## rhombohedral Bi2Te3 (R-3m), Si on Bi's site
HSE06 results
distance between Si and its nearest neighbor Te in the +1 charge state: 2.57 Å
silicon displacement from the lattice site in the +1 charge state: 0.77 Å
distance between Si and its nearest neighbor Te in the -1 charge state: 2.76 Å
silicon displacement from the lattice site in the -1 charge state: 0.06 Å

## monoclinic (P21/c) Hf0.5Zr0.5O2 with Y on 6.25% of the cation sites and Ta on 6.25% of the cation sites, clamped to the polar phase's (001) plane at +2% biaxial strain, in its own lowest orientation, one quasi-random Hf14Zr14Y2Ta2O64 cell
LDA results
remark: not checked against measurements
energy relative to the polar orthorhombic Pca2_1 film: -70.1 meV per formula unit

## layered hexagonal Al0.67Sc0.33N (layers constrained to be planar) co-doped with 2.08% Zn on the cation sublattice and 2.08% O on the anion sublattice, no applied stress, one SQS realization with cell contents Al31Sc16ZnN47O
LDA results
remark: not checked against measurements
relative energy with respect to the wurtzite phase: 32.2 meV per formula unit

## α-Al2O3, Ca–vacancy defect pair (Ca_Al–Vac_Al), charge -3, spin 1/2, about C1 symmetry, nucleus: O with 4 Al at 1.87 to 2.05 Å, 2.74 Å from the atom with the most spin
r²SCAN on HSE06 geometries results
¹⁷O NQCC: 1.50 MHz
integrated spin magnetization in the atom's Voronoi volume: 0.037 electrons

## α-cristobalite SiO2(101) with 4.9 single silanols per nm², Si atom (in C6H18SbSi2Sn; bonded to 3 C and Sb; one of 2 alike) of the adsorbed product of the step O-SnCl* + Sb(SiMe3)3 → O-Sn(Sb(SiMe3)2)* + SiMe3Cl (earlier: SnCl2 binds at O-H and loses Cl as HCl), coverage 0.61 per nm²
HSE06 ΔSCF on r²SCAN+rVV10 geometries results
remark: its lab check passed, but had no case like this; the product may have lower forms; less sure, as electrons probably drifted into a level that the hole pulls down
E_B(Si 2p3/2) (adsorbate-free surface E_vac = 0, calibrated to one experimental line): 105.20 eV
binding energy offset of the silicon 2p3/2 photoemission peak from the substrate's own peak: -3.49 eV

## ordered Hf0.5Zr0.5O2 (Pc, no. 7), Cr dopant on a Hf site (Cr_Hf), polar orthorhombic phase, Hf and Zr in alternate (001) planes, charge 0, spin 1, about C1 symmetry, nucleus: O with 1 Cr at 1.79 Å, 1 Hf at 2.32 Å and 1 Zr at 2.32 Å, 1.79 Å from the atom with the most spin
r²SCAN on HSE06 geometries results
¹⁷O NQCC: 4.13 MHz
integrated spin magnetization in the atom's Voronoi volume: -0.046 electrons

## hydroxylated rutile SnO2(110), with 4.7 terminal OH and 4.7 bridging OH per nm², C atom (in CH3In; bonded to 3 H and In) of the adsorbed product of the step O-H* + O-InMe2* → (O)2InMe* + CH4 (earlier: InMe3 binds at O-H and loses Me as CH4), coverage 0.78 per nm²
r²SCAN ΔSCF on r²SCAN+rVV10 geometries results
remark: its lab check passed, but had no case like this; the product may have lower forms
E_B(C 1s) (adsorbate-free surface E_vac = 0, calibrated to one experimental line): 289.31 eV

## perovskite CaTiO3 with 2 K for Ca and 2 Ta for Ti per 8 formula units, one SQS cell, zero stress, Cc symmetry
r²SCAN+rVV10 results
remark: not checked against measurements
mean Ta–X distance (X = bonded atom): 1.975 Å
minimum first-shell bond length R_min of Ta: 1.944 Å
effective coordination number of Ta: 5.9
maximum displacement of tantalum atoms from their ideal sites: 0.08 Å
maximum displacement of oxygen atoms from their ideal sites: 0.50 Å

## reactant complex of the gas-phase ligand exchange ScCp2Cl + SiH3N(CH3)2 → Sc(N(CH3)2)Cp2 + SiH3Cl, total electron spin 0
PBE0-D3(BJ)//ωB97X-D3(BJ) results
remark: not checked against measurements
ΔH_298 with respect to the isolated reactants: -54.7 kJ mol⁻¹

## C (Fd-3m), Gd on C's site, charge -1
PBEsol (partly with r²SCAN force constants) + T-matrix results
remark: not checked against measurements; from a small supercell, whose images affect the defect strongly
frequency of the lowest phonon-scattering resonance, sharp or broad, determined from scattering phase shifts: 3.1 THz

## BaTiO3 perovskite with 2 Er on Ti sites and 1 oxygen vacancy per 8 f.u., most favorable arrangement found, cell and ions relaxed, space group P1, referred to pseudo-cubic axes a ≤ b ≤ c
PBEsol results
remark: the same calculation in PBEsol on the r2SCAN+rVV10 structure missed its lab check
ε_∞ along a: 5.16
bb component of the electronic dielectric tensor: 5.17
c-axis electronic dielectric constant: 5.03

## fluorite CeO2, Er dopant on a Ce site (Er_Ce)
r²SCAN results
QTAIM charge of the Er atom with the defect in the +2 charge state: 2.22 e
QTAIM charge of the Er atom with the defect in the +1 charge state: 2.23 e
QTAIM charge of the Er atom with the defect in the -1 charge state: 2.24 e

## a-In–Ga–Zn–O with cation ratio In:Ga:Zn = 2:1:1, O atom (bonded to 2 In and 1 Ga; 3.85 Å from the defect) at an O vacancy holding one H (charge -1; as H on metal; the missing O was bonded to 1 In, 1 Ga and 1 Zn; nearest metals Zn at 1.5 Å, Ga at 1.8 Å, In at 2.0 Å, Ga at 2.7 Å and Zn at 3.5 Å)
r²SCAN results
remark: not checked against measurements; a learned potential made the glass; the structure isn't a minimum in HSE06; it may ionize in a larger cell; metals trap two of the electrons, and in HSE06 such forms are almost never as stable as charge +1; without the cell's charged background, about 0.2 eV higher per unit of positive charge; with the core hole its sign may differ
O 1s binding energy shift in the initial-state approximation, relative to the O mean in the pristine film: -0.31 eV
initial-state O 1s core-level shift (CLS) from the same atom's binding energy in the pristine structure: -0.32 eV

## baddeleyite-type HfO2, C–Ta defect pair (C_O–Ta_Hf), charge +2, spin 1/2, on the O site with 3 Hf at a mean 2.08 Å, about C1 symmetry, nucleus: O with 3 Hf at 2.05 to 2.10 Å, 2.8 Å from the atom with the most spin
PBEsol on HSE06 geometries results
¹⁷O hyperfine coupling (A_xx + A_yy + A_zz)/3: -7.11 MHz
anisotropic ¹⁷O hyperfine coupling constant b (A∥ = a + 2b): -3.57 MHz
¹⁷O NQCC: -0.59 MHz
integrated spin magnetization in the atom's Voronoi volume: 0.024 electrons

## fluorinated MgO(111) (13.1 bridging F nm⁻²) with 2.2 HF nm⁻² adsorbed, surface area of 0.92 nm² per cell
r²SCAN+rVV10 results
vacuum-referenced VBM of the slab's upper half: -8.70 eV
E_LUMO − E_vac for the upper half of the slab: -2.46 eV

## GaN(10-10) clean surface, reaction NH3(g) → NH2* + H* (dissociative adsorption; NH2 goes to the B atom and H to the N atom) at two bonded surface atoms (bare B and bare N), A = 1.32 nm² per surface cell
r²SCAN+rVV10 results
R(N-B) in the transition-state geometry, new bond: 1.61 Å
R(H-N) in the transition-state geometry, new bond: 1.39 Å
transition-state interatomic distance of the N–H bond broken in the reaction: 1.25 Å
lower bound on the TS imaginary frequency: 1456 cm^-1

## O interstitial near the SiO2/4H-SiC(11-20) interface, z = 0.8 Å into a-SiO2 (z = 0 at interface 1), nearest bonded atoms 2 Si at q = 0 and 2 Si at q = -2
HSE06 results
remark: one site in one model; a metastable level; includes a wider rearrangement of the stack; its rebonding leaves an atom further out short of a bond; the defect moves or rebonds away from this site; not converged with the cell's size; its depth differs with its charge; this method missed its lab check
E_t − E_v (-1/-2), 4H-SiC: 2.03 eV
thermodynamic charge-transition level ε(-1/-2) below the conduction-band minimum of 4H-SiC: 1.11 eV
(-1/-2) charge transition level above the VBM of amorphous SiO2: 4.42 eV
E_CBM(a-SiO2) − ε(-1/-2): 3.05 eV

## an O vacancy with added 2 H near the interface of Al2O3 on Ge(001), 0.4 Å into the amorphous Al2O3 from interface 1, the upper (001) face of Ge against Al2O3
r²SCAN results
remark: one site in one model; the passivant doesn't stay bonded at the defect; this method missed its lab check
O–H interatomic distance, q = 0: 0.962 Å
O-H stretch harmonic vibrational frequency in the 0 charge state: 3814 cm^-1
anharmonic ν̃(O–H) stretch, charge state 0: 3647 cm^-1
harmonic O-D stretching-mode wavenumber in the 0 charge state: 2776 cm^-1
anharmonically corrected O-D stretch wavenumber for charge state 0: 2687 cm^-1

## bixbyite In2O3, Sn–vacancy defect pair (Sn_In–Vac_In), first In site 6-coordinate by O, mean 2.18 Å, second In site 6-coordinate by O, mean 2.19 Å, spin-only moments 2 μB (charge +2) and 1 μB (charge +1)
DD-r²SCAN results
remark: the host also self-traps holes; such values missed their lab check
vertical transition energy for radiative hole capture, initial charge state +1: 0.11 eV
vertical absorption energy for exciting a valence band electron to the defect at charge +2: 2.33 eV

## diamond cubic Si (Fd-3m), Zn on Si's site next to interstitial Co, charge -1, spin 1, about C3v symmetry, nucleus: Si with 4 Si at 2.34 to 2.39 Å and 1 Co at 2.48 Å, 2.48 Å from the atom with the most spin, mean of 3 alike
HSE06 results
remark: the isotropic part lacks core polarization
smallest-magnitude principal value of the ²⁹Si hyperfine tensor: -4.48 MHz
²⁹Si hyperfine parameter A_2 (principal values ordered by magnitude): -5.44 MHz
²⁹Si principal hyperfine coupling constant of largest magnitude: -6.71 MHz

## wurtzite GaN (P63mc, no. 186), Ca–Cd defect pair (Ca_Ga–Cd_Ga), M_tot = 1 μ_B at q = -1, M_tot = 0 μ_B at q = -2, metastable state at q = -2
HISS results
remark: the pair isn't bound at some charges
ΔQ (-1/-2): 2.13 amu^½ Å
maximum ionic displacement between the -1 and -2 charge states: 0.16 Å

## decomposition of surface-bound MoCl4 to surface-bound MoCl3 and Cl on Mo(110) with 10.7 coadsorbed CO per nm², in-plane cell area 1.12 nm²
harmonic transition-state theory on optB88-vdW//rev-vdW-DF2 results
remark: the same calculation in rev-vdW-DF2 missed its lab check on clean surfaces' barriers; the saddle has no imaginary mode on a rigid slab; may be too fast, as any rise to the separated fragments isn't counted
log10(reaction probability per collision from the gas) at 300 °C, site blocking by the layer ignored: -3.8

## Ge_Ga substitutional defect at the 180° DW on (21-30) in wz-GaN, an IDB* broken by a kink at every 2.5 cells, which steps forward by shifting these kinks along, carrying one defect of charge +1 on every 87 Å² of wall
HSE06 on r²SCAN+rVV10 geometries results
remark: not checked against measurements; uncorrected for its images' field, which can attract the wall
domain-wall binding energy of the defect (positive = bound): 0.104 eV
magnitude of the energy change of the defect from one domain to the other: 0.000 eV

## gaseous Ru(vtms)(CO)3, name: tricarbonyl(vinyltrimethylsilane)ruthenium
ωB97M-V without VV10//ωB97X-D3(BJ) results
μ: 2.25 D

## Hf(NMe2)4 adsorbed on a free monolayer of MoSe2, undissociated, 0.66 molecules/nm²
ωB97M-V//r²SCAN+rVV10 results
remark: not checked against measurements
adsorption energy (negative if bound): -0.86 eV

## reaction Ru(Me-amd)2(CO)2* + H* → Ru(Me-amd)(CO)2* + HMe-amd* on Ru(0001) precovered with 10.1 H per nm², 1.59 nm² cell, HMe-amd: N,N'-dimethylacetamidine, Me-amd: N,N'-dimethylacetamidinate
rev-vdW-DF2 results
remark: this method missed its lab check on clean surfaces' barriers; the search may have missed a lower arrangement of the layer; the clean surface's value is doubtful; the barrier may be too low, as DFT didn't follow the whole path; the clean surface was searched harder than the layer; the clean surface's cell may differ in width
coverage-induced shift of the transition-state energy from its clean-surface value, both relative to the gas phase: 0.70 eV

## gas-phase ion-pair formation e⁻ + Zr(NMe2)(OH)3 → Zr(OH)3⁻ + NMe2⁺ (rearranged) + e⁻
PBE0-D3(BJ)//ωB97X-D3(BJ) results
remark: not checked against measurements
thermochemical threshold E_th(0 K): 9.22 eV

## AuAl2 (Fm-3m, no. 225), vacancy-assisted Fe migration, replacing aluminum, with an aluminum-site vacancy as its partner
RPBE on r²SCAN geometries results
remark: the same calculation in r2SCAN missed its lab check; a lower path may be missing
E_a for diffusion at constant c_v: 0.74 eV

## rutile GeO2 (P42/mnm), Cu on Ge's site, charge +1, spin 2, about C2v symmetry, nucleus: O with 1 Cu at 1.98 Å and 2 Ge at 1.98 to 2.04 Å, 1.98 Å from the atom with the most spin, mean of 2 alike
HSE06 results
¹⁷O hyperfine coupling (A_xx + A_yy + A_zz)/3: -24.8 MHz
anisotropic ¹⁷O hyperfine coupling constant b (A∥ = a + 2b): -29.6 MHz
¹⁷O NQCC: -11.4 MHz
quadrupole asymmetry parameter: 0.19
integrated spin magnetization in the atom's Voronoi volume: 0.942 electrons
s-projected spin magnetization within the atom's PAW sphere: 0.018 electrons

## a-In–Ga–Zn–O with cation ratio In:Ga:Zn = 1:4:1, O atom (bonded to 1 In and 2 Ga; 3.72 Å from the defect) at interstitial H (charge +1; as a hydroxyl; nearest metals Ga at 2.4 Å, Zn at 2.5 Å, In at 2.6 Å, In at 2.8 Å and Zn at 3.4 Å)
r²SCAN results
remark: not checked against measurements; a learned potential made the glass; without the cell's charged background, about 0.2 eV higher per unit of positive charge; with the core hole its sign may differ
O 1s binding energy shift in the initial-state approximation, relative to the O mean in the pristine film: -0.17 eV
initial-state O 1s core-level shift (CLS) from the same atom's binding energy in the pristine structure: 0.18 eV

## BN (F-43m, no. 216), B recoil, PKA coordinated by 4 N, 184-atom supercell, 0 K, recoil direction [-1 -0.72 0.65], 11° from the direction to a bonded neighbor, impact parameter 0.3 Å with the N atom 1.5 Å ahead
r²SCAN molecular dynamics results
greatest distance of the primary recoil atom from its original site for an initial kinetic energy of 11.9 eV: 0.62 Å
greatest distance of the primary recoil atom from its original site for an initial kinetic energy of 17.2 eV: 0.71 Å
greatest distance of the primary recoil atom from its original site for an initial kinetic energy of 24.8 eV: 0.79 Å
greatest distance of the primary recoil atom from its original site for an initial kinetic energy of 29.7 eV: 0.84 Å
greatest distance of the primary recoil atom from its original site for an initial kinetic energy of 32.6 eV: 0.90 Å
greatest distance of the primary recoil atom from its original site for an initial kinetic energy of 35.7 eV: 0.98 Å

## prereaction complex for the ligand exchange Si(OCH3)4(g) + AlCl3(g) → SiCl(OCH3)3(g) + Al(CH3O)Cl2(g), total electron spin 0
ωB97X-D3(BJ) results
Al–O distance (bond formed in the reaction): 1.88 Å
aluminum-oxygen bond order from Mayer analysis for the bond that the reaction forms: 0.61